Calculated properties

According to r²SCAN+rVV10, a neutral Zn atom on Ga's site in bare GaAs (001) slab with a c(4×4)β surface reconstruction (surface supercell of 1.28 nm²) (remark: this method missed its lab check; may include the trapping of the dopant's carrier) has a segregation energy from the ninth atomic layer to the third atomic layer (negative if favourable) of -0.25 eV, a segregation energy from the ninth atomic layer to the fifth atomic layer (negative if favourable) of -0.02 eV and a segregation energy from the ninth atomic layer to the seventh atomic layer (negative if favourable) of 0.01 eV.